DFT results

Compound  Symmetry  Method  Mean separation ⟨d⟩ between lithium and its 3 closest neighbors [Å]
As4CuLiPd2Sr4  Imm2, #44  r2SCAN  2.514